Computed values

compound	symmetry	theory	atomic volume [Å³/atom]
niobium phosphide	I4₁md, #109	GGA-PBEsol	15.5
NaW₇	P-4m2, #115	PET-OMAD-S (machine-learned potential)	16.0
KLaO₆SnZr	I4/mmm, #139	GGA-PBE	14.1
GaSbSe₂Te	R3m, #160	PBE+D3(BJ)	25.1